DFT results

compound  case  functional  remark  result
otherwise clean Si(001)-2×1, with its top three layers of Ge  reaction Cl* + H* → HCl(g) (recombinative desorption) at the two atoms of one dimer (Ge-Cl and Ge-H), cell cross-section 2.36 nm² parallel to the surface  transition-state theory on r2SCAN+rVV10  this method missed its lab check on barriers  log10 of the rate constant of crossing the barrier in s⁻¹ (400 °C) -0.6; log10 of the rate constant of crossing the barrier in s⁻¹ (600 °C) 2.6; log10 of the rate constant of crossing the barrier in s⁻¹ (800 °C) 4.6; log10 of the rate constant of crossing the barrier in s⁻¹ (1000 °C) 6.0
gas-phase dissociative ionization e⁻ + GeHEt → GeEt⁺ + H + 2 e⁻  -  ωB97M-V//ωB97X-D3(BJ)  not checked against measurements  thermochemical threshold energy at 0 K 9.64 eV
amorphous InGaZnO_x (In/Ga/Zn molar ratio 1/1/4)  O atom (bonded to 1 In and 3 Zn; 4.00 Å from the defect) at interstitial H (charge +1; as a hydroxyl; nearest metals Zn at 2.5 Å, Zn at 2.5 Å, Zn at 2.6 Å, Zn at 2.7 Å and Ga at 3.2 Å)  HSE06 on r2SCAN geometries  such values missed their lab check; a learned potential made the glass  quadrupole coupling C_Q of ¹⁷O -2.86 MHz
Br⁻ formation from gaseous CFClBr$_2$ by electron-induced ion-pair dissociation, leaving CFClBr⁺  -  CCSD(T)//ωB97X-D3(BJ)  not checked against measurements  thermochemical threshold energy at 0 K 7.35 eV
clean Ru(0001)  reaction RuCpEt(CO)2 → Ru(C5H5)Et(CO)* + CO* (RuCpEt(CO)2 = dicarbonyl(cyclopentadienyl)(ethyl)ruthenium) at a full inhibitor layer of butanethiol (bound by BuSH → C4H9S* + ½ H2; 5.7 per nm²), 1.57 nm² periodic slab, gas held at 10 Pa  transition-state theory on rev-vdW-DF2//r2SCAN+rVV10  not checked against measurements; a structure isn't fully relaxed; a surface atom is drawn up, over an unknown barrier; from a constrained structure, not a true saddle; the final products' energy is unknown; the inhibitors move aside, over an unknown barrier; with estimated vibrations  log10 of the net rate per site in s⁻¹, ignoring competing reactions (150 °C) -66.6; log10 of the net rate per site in s⁻¹, ignoring competing reactions (250 °C) -54.5; log10 of the net rate per site in s⁻¹, ignoring competing reactions (350 °C) -46.2
O-Ru(CO)$_3$(tmm·H)* on amorphous TiO$_2$ (4.1 OH nm⁻²) formed by chemisorption of Ru(tmm)(CO)$_3$ at a surface O-H site  reaction Ru(CO)3(tmm·H)* + H2 → Ru(CO)2(tmm·H)(H2)* + CO, cell footprint 1.46 nm²  rev-vdW-DF2//r2SCAN+rVV10  not checked against measurements; one patch of a glass that a learned potential made  reaction energy (from the separated reactants to the adsorbed products) 0.93 eV; reaction energy (from the separated reactants to the separated products) 1.08 eV; desorption energy of the gaseous product 0.15 eV
surface reaction CH$_3$OH_ads → CH$_3$O_ads + H_ads on single-crystal Ir(111)  -  rev-vdW-DF2  this method missed its lab check  activation barrier from the adsorbed reactant 0.70 eV; energy of the transition state relative to the gas-phase reactant 0.00 eV
pristine (0001) facet of α-phase Al$_2$O$_3$  Si atom (in SiH; bonded to H, and to 3 O of the surface) of reacted SiH2I2 (split into SiH (on O), H (on Al) and 2 × I (on Al)), adsorbate coverage of 0.73 per nm²  r2SCAN+rVV10  other products may be lower  bond length Si-H 1.46 Å; shortest bond length Si-O (to the surface) 1.64 Å; longest bond length Si-O (to the surface) 1.65 Å; height above the adsorbate-free surface's top heavy atom 0.8 Å